Simulation summary

| Compound | Space group | System | Method | ⟨q$_{Bader}$⟩ over 4 N atoms at 2.1 Å from the defect centre [e] | Q_N (Bader, single atom at r = 2.8 Å from the defect centre) [e] | ⟨q$_{Bader}$⟩ over 3 Si atoms at 3.0 Å from the defect centre [e] | ⟨q$_{Bader}$⟩ over 2 Si atoms at 3.1 Å from the defect centre [e] | Q_N (Bader, single atom at r = 3.2 Å from the defect centre) [e] | Q_Si (Bader, single atom at r = 3.2 Å from the defect centre) [e] |
|---|---|---|---|---|---|---|---|---|---|
| β-Si3N4 | P63/m | Y on Si's site, charge -1 | r2SCAN | -2.22 | -2.32 | 3.09 | 3.08 | -2.31 | 3.09 |